crystal, space group, system, method, result
β-Ga2O3, C2/m, "complex formed by Li at an interstitial site and Zn at the Ga position, charge +1, spin 1/2, on the Ga site with 4 O at a mean 1.84 Å, about C1 symmetry", PBEsol on HSE06 geometries, total net spin on gallium atoms -0.01 electrons; total net spin on lithium atoms 0.00 electrons; total net spin on oxygen atoms 1.00 electrons; total net spin on zinc atoms 0.01 electrons
zinc-blende GaP, F-43m, "Ti on Ga's site, charge 0, spin 1/2, about D2 symmetry", DD-PBE0 on HSE06 geometries, total net spin on gallium atoms 0.08 electrons; total net spin on phosphorus atoms 0.03 electrons; total net spin on titanium atoms 0.89 electrons
wurtzite GaN, -, "complex formed by Zn at the Ga position and Sc at the Ga position, charge 0, spin 1/2, about Cs symmetry", r2SCAN on HSE06 geometries, total net spin on gallium atoms -0.03 electrons; total net spin on nitrogen atoms 0.99 electrons; total net spin on scandium atoms 0.01 electrons; total net spin on zinc atoms 0.04 electrons